Calculated properties

According to r2SCAN, cubic intermetallic TiFe<sub>2</sub>Zn [Fm-3m] has a largest site-resolved magnetic moment of 2.75 Bohr magnetons, a net magnetization of 0.84 T and a spin polarization ratio at the Fermi energy (absolute value) of 30 %.